Simulation summary

* Ag₂Y₅Si₂ (Cmce): r2SCAN meta-GGA absorptive part of the interband relative permittivity at 3 eV 9.3, absorptive part of the interband relative permittivity at 5 eV 6.0
* Ga₂FeTi₂ (I4₁/amd): r2SCAN meta-GGA absorptive part of the interband relative permittivity at 0.5 eV 26, absorptive part of the interband relative permittivity at 0.75 eV 35, absorptive part of the interband relative permittivity at 1 eV 39, absorptive part of the interband relative permittivity at 1.25 eV 41, absorptive part of the interband relative permittivity at 1.5 eV 33, absorptive part of the interband relative permittivity at 2 eV 29
* PdRhBaSb₂ (P4/nmm): r2SCAN meta-GGA absorptive part of the interband relative permittivity at 0.5 eV 32, absorptive part of the interband relative permittivity at 0.75 eV 31, absorptive part of the interband relative permittivity at 1 eV 26, absorptive part of the interband relative permittivity at 1.25 eV 22, absorptive part of the interband relative permittivity at 1.5 eV 15, absorptive part of the interband relative permittivity at 2 eV 9.5
* InY₃ (I4/mmm): r2SCAN meta-GGA absorptive part of the interband relative permittivity at 3 eV 8.2, absorptive part of the interband relative permittivity at 5 eV 7.7